Simulation summary

Crystal & Space group & Functional & Remark & Mixing enthalpy with respect to Pmc21 BeCdSSe and Pmc21 ZnCdSSe [meV/atom] \\
\hline
BeZnCd2S2Se2 & Pm & HSE06 hybrid DFT & doubtful: it includes the strain energy of another functional's geometry & 10.44 \\